DFT results

Q: What does r2SCAN on HSE06 geometries give for Li<sub>Ga</sub>-Al<sub>Ga</sub> in GaN (charge -1, spin 1/2, about C1 symmetry, nucleus: Li with 3 N at 1.96 to 1.98 Å, part of the defect, 2.45 Å from the atom with the most spin)?
A: The isotropic ⁷Li hyperfine coupling a is -6.69 MHz, the axial ⁷Li hyperfine coupling b (A∥ = a + 2b) is 2.11 MHz, the quadrupole coupling eQVzz/h of ⁷Li is -0.40 MHz and the net spin on the atom (in its Voronoi cell) is 0.014 electrons.

Q: What does r2SCAN on HSE06 geometries give for Li on Al's site next to O on N's site in wurtzite AlN in P63mc (charge +1, spin 1, about Cs symmetry, nucleus: Li with 1 O at 1.94 Å and 3 N at 1.98 to 2.17 Å, part of the defect, 2.17 Å from the atom with the most spin)?
A: The isotropic ⁷Li hyperfine coupling a is -6.45 MHz, the axial ⁷Li hyperfine coupling b (A∥ = a + 2b) is -1.55 MHz, the quadrupole coupling eQVzz/h of ⁷Li is 0.20 MHz and the net spin on the atom (in its Voronoi cell) is 0.071 electrons.

Q: What does DD-PBE0 on HSE06 geometries give for Li<sub>Zn</sub>-Ag<sub>Zn</sub> in ZnO (charge -1, spin 1/2, about Cs symmetry, nucleus: Li with 4 O at 1.92 to 2.09 Å, part of the defect, 2.87 Å from the atom with the most spin)?
A: The isotropic ⁷Li hyperfine coupling a is -1.21 MHz, the axial ⁷Li hyperfine coupling b (A∥ = a + 2b) is 1.04 MHz, the quadrupole coupling eQVzz/h of ⁷Li is -0.10 MHz and the net spin on the atom (in its Voronoi cell) is 0.002 electrons.

Q: What does DD-PBE0 on HSE06 geometries give for Li<sub>i</sub>-Hf<sub>Si</sub> in quartz (SiO<sub>2</sub>) in P3<sub>2</sub>21 (charge 0, spin 1/2, about C2 symmetry, nucleus: Li with 4 O at 1.82 to 1.98 Å and 1 Si at 2.57 Å, part of the defect, 2.9 Å from the atom with the most spin) (remark: this charge is never the stable one)?
A: The isotropic ⁷Li hyperfine coupling a is 8.63 MHz, the axial ⁷Li hyperfine coupling b (A∥ = a + 2b) is 0.73 MHz, the quadrupole coupling eQVzz/h of ⁷Li is -0.14 MHz and the net spin on the atom (in its Voronoi cell) is 0.006 electrons.